{"compound": "clean GaN(10-10) slab", "system": "O atom (bonded to C, and to Ga of the surface) of intact adsorbed acetylacetone (enol), adsorbate coverage of 1.01 per nm²", "method": "HSE06 ΔSCF on r2SCAN+rVV10 geometries", "remark": "not checked against measurements; at best metastable, as a reacted form is lower", "ΔBE(O 1s) relative to gas-phase acacH (O bonded to C) [eV]": -0.50}
{"compound": "Pt(111) slab with a p(2×2) array of O adatoms in threefold fcc positions (¼ monolayer)", "system": "O atom (in C2H3O; bonded to C, and to Pt of the surface) of reacted acetic acid (split into C2H3O (on O and Pt) and OH (on Pt)), adsorbate coverage of 0.94 per nm²", "method": "RPBE ΔSCF on r2SCAN+rVV10 geometries", "remark": "not checked against measurements; other products may be lower", "O 1s binding energy shift relative to O bonded to C in gas-phase AcOH (work function of the adsorbate-free surface added) [eV]": -1.67}
{"compound": "bare Cu2O(111)", "system": "O atom (bonded to H and C, and to Cu of the surface; donating an H bond to O) of intact adsorbed MeOH, coverage 0.81 per nm²", "method": "PBEsol ΔSCF on r2SCAN+rVV10 geometries", "remark": "not checked against measurements; another termination may be more stable; the surface is metastable, as it has a lower form; includes a rearrangement of the slab", "O 1s core-electron binding energy shift (ΔCEBE) relative to O bonded to H and C in an isolated methanol molecule [eV]": -0.21}
{"compound": "hydroxylated monoclinic ZrO2(-111), with 4.5 bridging OH per nm²", "system": "O atom (bonded to C and Si, and to Zr of the surface) of intact adsorbed SiMe3(OMe), coverage 0.75 per nm²", "method": "PBEsol ΔSCF on r2SCAN+rVV10 geometries", "remark": "not checked against measurements; a bond of the surface opens", "core-level O 1s binding-energy shift (relative to O bonded to C and Si in gaseous SiMe3(OMe)) [eV]": -0.11}